Calculated properties

an O vacancy with added NH near the interface of amorphous HfO2 on amorphous In3GaZn2O8, 0.5 Å into the amorphous In3GaZn2O8 from interface 1 by HSE (remark: one site in one model; not checked against measurements) => binding energy (positive if bound) relative to a free NH radical (charge 0 before and after) 4.55 eV, binding energy (positive if bound) relative to a free NH radical (Fermi level at the CBM of amorphous In3GaZn2O8) 4.55 eV
O vacancy with added NH near the a-Al$_2$O$_3$/a-InGaZnO$_4$ interface, at a depth of 2.0 Å in amorphous Al$_2$O$_3$ from interface 1 by HISS (remark: one site in one model; a lower structure may be missing; includes a wider rearrangement of the stack; not checked against measurements) => binding energy (positive if bound) relative to a free NH radical (charge +2 before and after) 2.77 eV, binding energy (positive if bound) relative to a free NH radical (Fermi level at the VBM of amorphous InGaZnO4) 4.57 eV, binding energy (positive if bound) relative to a free NH radical (Fermi level at mid-gap of amorphous InGaZnO4) 2.79 eV
O vacancy with added NH near the a-HfO$_2$/a-In$_2$O$_3$ interface, at a depth of 2.4 Å in amorphous In$_2$O$_3$ from interface 1 by HISS (remark: one site in one model; a lower structure may be missing; the passivant doesn't stay bonded at the defect; includes a wider rearrangement of the stack; not checked against measurements) => binding energy (positive if bound) relative to a free NH radical (Fermi level at the VBM of amorphous In2O3) 5.57 eV, binding energy (positive if bound) relative to a free NH radical (Fermi level at mid-gap of amorphous In2O3) 2.61 eV
an O vacancy with added NH near the interface of amorphous Al2O3 on bixbyite In2O3(001), 0.0 Å into the bixbyite In2O3 from interface 1 by HISS (remark: one site in one model; not checked against measurements) => binding energy (positive if bound) relative to a free NH radical (charge +2 before and after) 2.26 eV, binding energy (positive if bound) relative to a free NH radical (charge +1 before and after) 4.22 eV, binding energy (positive if bound) relative to a free NH radical (charge 0 before and after) 5.48 eV, binding energy (positive if bound) relative to a free NH radical (Fermi level at the VBM of bixbyite In2O3) 2.26 eV, binding energy (positive if bound) relative to a free NH radical (Fermi level at mid-gap of bixbyite In2O3) 3.19 eV, binding energy (positive if bound) relative to a free NH radical (Fermi level at the CBM of bixbyite In2O3) 5.48 eV
complex of one oxygen vacancy and added NH near the boundary between an amorphous SiO$_2$ film and the underlying amorphous InGaZnO$_4$ (atomistic model 2), at a depth of 1.3 Å in amorphous InGaZnO$_4$ from interface 2 by HSE (remark: one site in one model; a lower structure may be missing; includes a wider rearrangement of the stack; its depth differs with its charge; not checked against measurements) => binding energy (positive if bound) relative to a free NH radical (charge +2 before and after) 1.64 eV
O vacancy with added NH near the a-Al$_2$O$_3$/a-InGaZn$_4$O$_7$ interface, at a depth of 0.2 Å in amorphous Al$_2$O$_3$ from interface 1 by r²SCAN (remark: one site in one model; a nearby site is lower; a lower state of another sort isn't counted; a lower structure may be missing; not checked against measurements) => binding energy (positive if bound) relative to a free NH radical (Fermi level at mid-gap of amorphous InGaZn4O7) 3.33 eV, binding energy (positive if bound) relative to a free NH radical (Fermi level at the CBM of amorphous InGaZn4O7) 4.65 eV
O vacancy with added NH near the a-Al$_2$O$_3$/a-In$_3$GaZn$_2$O$_8$ interface, at a depth of 0.4 Å in amorphous In$_3$GaZn$_2$O$_8$ from interface 1 by r²SCAN (remark: one site in one model; a lower structure may be missing; not checked against measurements) => binding energy (positive if bound) relative to a free NH radical (charge +2 before and after) 1.86 eV, binding energy (positive if bound) relative to a free NH radical (Fermi level at the CBM of amorphous In3GaZn2O8) 3.16 eV
O vacancy with added NH near the a-Al$_2$O$_3$/a-InGa$_3$Zn$_2$O$_8$ interface, at a depth of 0.3 Å in amorphous InGa$_3$Zn$_2$O$_8$ from interface 1 by HISS (remark: one site in one model; not checked against measurements) => binding energy (positive if bound) relative to a free NH radical (charge 0 before and after) 4.44 eV, binding energy (positive if bound) relative to a free NH radical (Fermi level at the CBM of amorphous InGa3Zn2O8) 4.44 eV
regular Si-Si bond with added NH near the interface of SiO2 on Si(001) (model 2), d$_{int}$ = 1.9 Å (in Si, from interface #1) by HSE (remark: one site in one model; a lower structure may be missing; not checked against measurements) => binding energy (positive if bound) relative to a free NH radical (charge 0 before and after) 5.26 eV, binding energy (positive if bound) relative to a free NH radical (Fermi level at the VBM of Si) 5.26 eV, binding energy (positive if bound) relative to a free NH radical (Fermi level at mid-gap of Si) 5.26 eV, binding energy (positive if bound) relative to a free NH radical (Fermi level at the CBM of Si) 5.26 eV
O vacancy with added NH near the a-HfO$_2$/a-InGaZn$_4$O$_7$ interface, at a depth of 0.6 Å in amorphous InGaZn$_4$O$_7$ from interface 1 by HISS (remark: one site in one model; a nearby site is lower; a lower state of another sort isn't counted; includes a wider rearrangement of the stack; a lower structure may be missing; not checked against measurements) => binding energy (positive if bound) relative to a free NH radical (Fermi level at the CBM of amorphous InGaZn4O7) 4.96 eV